{"formula": "interstitial H in amorphous In-Ga-Zn oxide (In:Ga:Zn = 2:1:1)", "case": "171-atom sample no. 8", "xc": "DD-PBE0", "remark": "a learned potential made the glass; not checked against measurements", "transition level below conduction band (+1/-1, between each charge's most stable site, counting only the hydride at -1) [eV]": -0.80, "transition level below conduction band (+1/-1, between each charge's most stable site) [eV]": -0.32}
{"formula": "amorphous indium gallium oxide (In:Ga = 3:1) with self-trapped holes forming a peroxide defect of charge +2", "case": "on atoms within a few Å of an O site at the top of the valence band, originally bonded to Ga at 2.03 Å, In at 2.08 Å, In at 2.08 Å", "xc": "DD-PBE0", "remark": "a learned potential made the glass; not checked against measurements, and a related check on crystals missed; one site in one model", "transition level below conduction band (+2/0) [eV]": 1.50, "transition level above valence band (+2/0) [eV]": 1.49}
{"formula": "N dopant at the O site of amorphous Ga-Zn-O with cation ratio Ga:Zn = 1:2", "case": "at an O site originally bonded to Zn at 1.95 Å, Zn at 1.97 Å, Zn at 2.00 Å, Zn at 2.02 Å", "xc": "r²SCAN", "remark": "a learned potential made the glass; not checked against measurements, and a related check on crystals missed; the RPA puts such levels lower in energy; one site in one model", "transition level below conduction band (+1/-1) [eV]": 0.82}
{"formula": "N dopant at the O site of amorphous In-Ga-O with cation ratio In:Ga = 1:2", "case": "at an O site originally bonded to Ga at 1.88 Å, Ga at 1.94 Å, Ga at 2.03 Å, Ga at 2.07 Å", "xc": "DD-PBE0", "remark": "a learned potential made the glass; not checked against measurements, and a related check on crystals missed; one site in one model", "transition level below conduction band (+1/-1) [eV]": 1.48, "transition level above valence band (+1/-1) [eV]": 2.60}